Simulation summary

Within DFT (r2SCAN), interstitial He at the 90° Shockley partial in Si (space group Fd-3m) (Burgers vector 1/6⟨112⟩, line along ⟨110⟩, glide plane (111), core structure: glide set, with the single-period reconstruction, one defect per 15.4 Å of line) is found to have a distance from He to its nearest atom (in the bulk, charge 0) of 2.40 Å, a Löwdin charge of He (in the bulk, charge 0) of 0.06 e and a relaxation volume (in the bulk, charge 0) of 4.4 Å³.